formula	space group	theory	result
perovskite potassium vanadium trifluoride	-	r2SCAN+U	computed minimum direct energy gap 2.96 eV
Sr2Pd3Ga	P6_3/mmc	r2SCAN meta-GGA	closest Pd–Ga contact distance 2.70 Å; closest Sr–Pd contact distance 3.17 Å
La3YAl4	P4/mmm	r2SCAN meta-GGA	Al 3p electron count per atom (filled states) 2.0; Al 3p-band center vs. EF (occupied states) -1.69 eV
HfSnF6	P2/c	r2SCAN+rVV10	mean Hf Bader volume 9.3 Å^3; mean Sn Bader volume 19.2 Å^3; mean F Bader volume 13.0 Å^3
CaIn8	I4/mmm	r2SCAN meta-GGA	In 5s electron count per atom (filled states) 1.3; In 5s-band center vs. EF (occupied states) -4.72 eV; In 5p electron count per atom (filled states) 1.8; In 5p-band center vs. EF (occupied states) -3.41 eV
Sr2Ag2Al	C2/m	r2SCAN meta-GGA	DOS at the Fermi level 0.61 per eV per atom
V2FeB2	Immm	r2SCAN meta-GGA	C11 431 GPa; C12 146 GPa; C13 189 GPa; C22 530 GPa; C23 93.4 GPa; C33 520 GPa
MnNbTe2	Cmce	r2SCAN+rVV10	Te 5p electron count per atom (filled states) 4.3; Te 5p-band center vs. EF (occupied states) -3.54 eV
Ti5Zn	P-62m	r2SCAN meta-GGA	L* 80; a* value -1; b* 2; C* value in CIELAB color space 2
ScHf5Si4	P4/m	r2SCAN meta-GGA	free-carrier plasma frequency 2.80 eV; rms Fermi velocity ⟨v_F²⟩^(1/2) 3.03 ×10⁵ m/s; figure of merit ρ0λ 20.4 ×10⁻¹⁶ Ω m²; smallest principal plasma frequency 2.42 eV; max. plasma freq. 3.43 eV; ρλ along the most favorable axis 14.0 ×10⁻¹⁶ Ω m²
C18H14F6N2	P2_1/c	r2SCAN+rVV10	principal component of the electric field gradient at the nitrogen site -8.65 ×10²¹ V/m²; EFG asymmetry parameter η at the N site 0.12; magnitude of CQ(N) 4.28 MHz; highest-frequency N NQR line 3.34 MHz
Ca3Ga3Si2	Cmcm	r2SCAN meta-GGA	Ga 4s electron count per atom (filled states) 1.2; Ga 4s-band center vs. EF (occupied states) -7.07 eV; Ga 4p electron count per atom (filled states) 2.7; Ga 4p-band center vs. EF (occupied states) -2.99 eV; Si 3p electron count per atom (filled states) 3.4; Si 3p-band center vs. EF (occupied states) -3.08 eV
Cs2AuBr4	P4/mmm	r2SCAN+rVV10	volume per atom 41 Å3/atom
Sc2BiS	R3m	r2SCAN meta-GGA	reflectivity at 450 nm 42 %; reflectivity at 550 nm 47 %; reflectivity at 633 nm 53 %; reflectivity at 650 nm 54 %
luzonite-type InGa3P4	P-43m	GW (G₀W₀@r2SCAN)	computed minimum direct energy gap 2.19 eV; quasiparticle residue at the top of the valence band 0.77; CBM quasiparticle weight Z 0.79; computed band gap with SOC 2.16 eV; computed spin-orbit-corrected direct band-gap energy 2.16 eV
MoNi2Rh	Pmmn	r2SCAN meta-GGA	400–700 nm absorption cross section per volume of a sphere in water in the small-particle limit 6.6 μm²/μm³; 700–1350 nm absorption cross section per volume of a sphere in water in the small-particle limit 2.4 μm²/μm³